HSE06 hybrid DFT gives near-interface H interstitial in HfO2/Ge(001) (0.2 Å into the amorphous HfO2 from interface 1, the upper (001) face of Ge against HfO2, bonded to 1 O at charge +1, bonded to 1 O at charge -1) (remark: one site in one model; the H stays a proton, with its electrons on the stack's own atoms; this method missed its lab check) an isotropic 73Ge hyperfine parameter at the most spin-polarized atom in charge state 0 of -140.1 MHz.

HSE06 hybrid DFT predicts that interstitial H near the interface of Al2O3 on Ge(001) (0.3 Å into the Ge from interface 2, the lower (001) face of Ge against Al2O3, bonded to 1 O at charge +1, bonded to 1 O at charge -1) (remark: one site in one model; its rebonding leaves an atom further out short of a bond; this method missed its lab check) has an isotropic 73Ge hyperfine parameter at the most spin-polarized atom in charge state 0 of -112.1 MHz.